Compound; Space group; Case; Functional; Remark; Result
defect stannite zinc gallium selenide; -; -; DFT (PBEsol); doubtful; "direction-averaged optical dielectric constant 8.200; n_avg (long-wavelength limit, mean over directions) 2.864"
double perovskite strontium aluminum tantalate; -; +2.4% uniaxial strain along [001]; DFT-LDA; -; "energy relative to the unstrained structure 5.398 meV atom⁻¹; uniaxial stress σ (positive in tension) 6.091 GPa"
Cd2Zn3; P-3m1; on the lattice of Au2Zn3; r²SCAN+SOC; -; calculated band gap 0.00 eV
InVO4; Cmcm; -; GW (G0W0@r²SCAN); -; calculated band gap 5.27 eV
BaCdPt4; F-43m; -; SCAN+rVV10; -; cell volume per atom 18.8 Å³/atom
MgPdPt4Sb; P4/mmm; -; DFT-LDA; -; cell volume per atom 16.3 Å³/atom
NbO6Sr2Ti; I4/m; +3% uniaxial strain along [110], other dimensions held; DFT (PBEsol); -; "density of electronic states g(E) within roughly 0.2 eV on either side of the Fermi level 0.218 states/eV per atom; energy relative to the unstrained structure 10.48 meV atom⁻¹; uniaxial stress σ (positive in tension) 8.663 GPa"
Bi2SiO5; Cmc21; -3% uniaxial strain along [100]; optB88-vdW; -; cell volume per atom 14.3 Å³/atom
Fe4NiPt; Cmmm; -; DFT-LDA; doubtful: it includes the strain energy of another functional's geometry; enthalpy of formation 0.01 eV per atom
BaI6Sn2; R-3m; -; r²SCAN+rVV10; -; orientationally averaged effective hole mass (harmonic average) 1.504 m_0
Pt2ScY; Amm2; -; PET-MAD-S 1.6 (machine-learned potential); -; bulk modulus 111 GPa
AlCu; P6/mmm; +2.4% uniaxial strain along [1-100], other dimensions held; SevenNet-0 (machine-learned potential); -; minimum optical phonon frequency ω_min at the Γ point (imaginary modes negative) -66.48 cm^-1
TaMoCN; R3m; -; PET-OMAD-S (machine-learned potential); -; minimum optical phonon frequency ω_min at the Γ point (imaginary modes negative) 156.1 cm^-1
Al4Hf2La; I4/mmm; -; TPSS; -; cell volume per atom 20.8 Å³/atom
F3Na3O3W; R3; -; DD-PBE0; -; calculated smallest valence-to-conduction band gap at the same k-point 8.734 eV
Br2ClHK4; P2/m; -; TM; doubtful; orientationally averaged effective hole mass (harmonic average) 4.720 m_0